{"formula": "Mg3SeTe2", "sg": "Imm2", "case": "+1.5% biaxial strain in the (010) plane", "xc": "HSE06@PBE", "computed smallest direct gap [eV]": 2.966}